crystal, symmetry, system, method, remark, result, experimental value
Cr2NCl, P3m1, -, DFT-PBEsol, doubtful, mass per unit volume 5.205 g/cm^3; average nearest-neighbor distance 1.952 angstrom; unit-cell edge length a 3.135 angstrom; c-axis lattice parameter 5.749 angstrom; average distance from the Cr site to its first coordination shell 1.820 angstrom, -
L12 FeNi3, Pm-3m, +1% uniaxial strain along [001], DFT-PBEsol, -, mass per unit volume 9.053 g/cm^3; average nearest-neighbor distance 2.457 angstrom; smallest first-neighbour distance of iron 2.457 angstrom; longest Fe–X distance (X = first-shell neighbor) 2.474 angstrom; average strain perpendicular to the loading direction -0.347 %, -
Mg6Zn2AlN, P4/mmm, -, DFT-PBE, -, mass per unit volume 2.436 g/cm^3; average nearest-neighbor distance 2.455 angstrom; unit-cell edge length a 4.845 angstrom; c-axis lattice parameter 9.226 angstrom; average Al-site bond length (6 nearest neighbors) 2.482 angstrom, -
Sc3Ge2Cl, P-3m1, -, DFT-PBEsol, -, mass per unit volume 4.320 g/cm^3; average nearest-neighbor distance 2.674 angstrom; unit-cell edge length a 3.844 angstrom; c-axis lattice parameter 9.480 angstrom; average Ge-site bond length (6 nearest neighbors) 2.674 angstrom, -
Cs2ScInI6, Fm-3m, -, DFT-PBE, -, mass per unit volume 4.044 g/cm^3; average nearest-neighbor distance 3.251 angstrom; unit-cell edge length a 12.49 angstrom; average distance from the I site to its first coordination shell 2.904 angstrom, -
Ga3ScO6, R3, -, DFT-PBE, -, mass per unit volume 5.496 g/cm^3; average nearest-neighbor distance 1.967 angstrom; unit-cell edge length a 5.142 angstrom; c-axis lattice parameter 13.86 angstrom; average Sc-site bond length (6 nearest neighbors) 2.129 angstrom, -
LiVNCl, P-6m2, -, DFT-PBEsol, -, mass per unit volume 3.806 g/cm^3; average nearest-neighbor distance 2.181 angstrom; unit-cell edge length a 2.906 angstrom; c-axis lattice parameter 12.81 angstrom; average V-site bond length (6 nearest neighbors) 2.221 angstrom, -
WNbSi4, Cmmm, -, DFT-PBE, -, mass per unit volume 7.585 g/cm^3; average nearest-neighbor distance 2.662 angstrom; unit-cell edge length a 4.603 angstrom; b-axis lattice constant 8.037 angstrom; c-axis lattice parameter 4.605 angstrom; average Nb-site bond length (10 nearest neighbors) 2.666 angstrom, -
CoCu4O5, P3m1, -, DFT-PBEsol, -, mass per unit volume 5.936 g/cm^3; average nearest-neighbor distance 1.891 angstrom; unit-cell edge length a 3.086 angstrom; c-axis lattice parameter 26.68 angstrom; average Cu-site bond length (4 nearest neighbors) 1.938 angstrom, -
MgHgSe2, P3m1, -, DFT (LDA), -, mass per unit volume 5.930 g/cm^3; average nearest-neighbor distance 2.576 angstrom; unit-cell edge length a 4.250 angstrom; c-axis lattice parameter 6.852 angstrom; average Hg-site bond length (4 nearest neighbors) 2.627 angstrom, -
Ni, Fm-3m, -, DFT-PBE, -, mass per unit volume 8.948 g/cm^3; average nearest-neighbor distance 2.488 angstrom; unit-cell edge length a 3.519 angstrom; average Ni-site bond length (12 nearest neighbors) 2.488 angstrom, "density 8.9 g/cm³ (fcc, 298 K), a = 3.524 Å (cubic)"
lithium borofluoride, Cmcm, -, DFT-PBEsol, -, mass per unit volume 2.357 g/cm^3; average nearest-neighbor distance 1.496 angstrom; unit-cell edge length a 6.206 angstrom; b-axis lattice constant 7.092 angstrom; c-axis lattice parameter 6.000 angstrom; average Li-site bond length (8 nearest neighbors) 2.303 angstrom, LiBF4 (orthorhombic): density 1.967 g/cm³
Bi4SeTe5, R-3m, -, rev-vdW-DF2, -, mass per unit volume 7.640 g/cm^3; average nearest-neighbor distance 3.100 angstrom; unit-cell edge length a 4.377 angstrom; c-axis lattice parameter 61.02 angstrom; average Bi-site bond length (6 nearest neighbors) 3.134 angstrom, -
Zn2NBr, P3m1, -, PBE+D3(BJ), -, mass per unit volume 5.286 g/cm^3; average nearest-neighbor distance 2.089 angstrom; unit-cell edge length a 3.497 angstrom; c-axis lattice parameter 6.665 angstrom; average Br-site bond length (3 nearest neighbors) 2.555 angstrom, -
cubic barium metatitanate, Pm-3m, (110)-plane biaxial strain: +0.8%, DFT-PBE, -, mass per unit volume 5.910 g/cm^3; average nearest-neighbor distance 2.177 angstrom; smallest first-neighbour distance of barium 2.827 angstrom; longest Ba–X distance (X = first-shell neighbor) 2.862 angstrom; εzz (z normal to the (110) plane) -0.444 %, "unstrained BaTiO3 (cubic, Pm-3m): density 6.017 g/cm³ (above 393 K)"
ScNbPSe2, R3m, -, PBE+D3(BJ), -, mass per unit volume 5.486 g/cm^3; average nearest-neighbor distance 2.572 angstrom; unit-cell edge length a 3.568 angstrom; c-axis lattice parameter 26.92 angstrom; average Se-site bond length (3 nearest neighbors) 2.615 angstrom, -